Calculated properties

Q: What does r²SCAN+rVV10 give for spinel Ho2CdS4?
A: The modulus of rigidity (G) is 23.9 GPa, the modulus of elasticity is 64.6 GPa, the transverse contraction ratio is 0.35, the ρ is 5.47 g/cm^3, the bulk modulus of elasticity is 72.5 GPa and the universal anisotropic index is 0.60.
Experiment gives Ho2CdS4 (Fd-3m) a density of 5.28 g/cm³ (spinel, directly measured density).

Q: What does DFT-HSE06 give for RaLaZnRuO6 [#8]?
A: The computed band gap is 2.59 eV.

Q: What does DFT-r2SCAN give for ZrMn5Ga7 [#44]?
A: The free-carrier plasma frequency is 1.57 eV, the √⟨v_F²⟩ is 1.85 ×10⁵ m/s, the ρ·λ is 39.9 ×10⁻¹⁶ Ω m², the smallest principal plasma frequency is 1.48 eV, the maximum Drude plasma frequency is 1.68 eV and the figure of merit ρλ along the optimal transport axis is 37.2 ×10⁻¹⁶ Ω m².

Q: What does r²SCAN+U give for Ce2Ta2O7Cl2 [C2/m]?
A: The average Bader volume of Ce is 17.0 Å³, the average Bader volume of Ta is 9.4 Å³, the average Bader volume of O is 13.0 Å³ and the average Bader volume of Cl is 25.1 Å³.

Task: estimate the DFT-r2SCAN result for LiZnPS4 [I-4].
Answer: elastic stiffness C11 53.0 GPa, elastic stiffness C12 16.1 GPa, elastic stiffness C13 29.7 GPa, elastic stiffness C33 48.1 GPa, elastic stiffness C44 25.2 GPa and elastic stiffness C66 16.6 GPa

Task: estimate the DFT-r2SCAN result for MoN2 [#187].
Answer: electron DOS effective mass 1.2 mₑ, conduction-band effective DOS at 300 K 3.1e+19 cm⁻³, E_CB2 − E_CB1 2.36 eV, hole effective mass 0.44 mₑ, valence-band density-of-states effective mass 0.70 mₑ and 300 K effective density of valence-band states N_V 1.5e+19 cm⁻³

Task: estimate the r²SCAN+U+rVV10 result for KMnBr5 [#2].
Answer: formation enthalpy -1.06 eV/atom

Task: estimate the r²SCAN+rVV10 shifted to the HSE06 gap result for Sr3Er2UAs6 [#12].
Answer: refractive index at 589 nm normal to the ab plane 4.35, index of refraction along a at a wavelength of 589 nm 4.82 and refractive index n along [010] at λ = 589 nm 4.76

Task: estimate the r²SCAN+rVV10 result for Y8AgGe3Te4 [#166].
Answer: resistivity–mean free path product along the worst axis 42.9 ×10⁻¹⁶ Ω m²

Q: What does DFT-r2SCAN give for Rb2BaP2O7 [R32]?
A: The electron effective mass in the ab plane is 0.54 mₑ and the electron effective mass along the c axis is 0.52 mₑ.

Q: What does r²SCAN+rVV10 give for LaAcTh2Sb4 [#10]?
A: The Fermi-level density of states g(E_F) in the presence of SOC is 0.47 per eV per atom.

Q: What does r²SCAN+U give for Li3MnSbO6 [#5]?
A: The absolute value of the spin moment μ_S at the Mn site (SOC included) is 2.63 Bohr magnetons.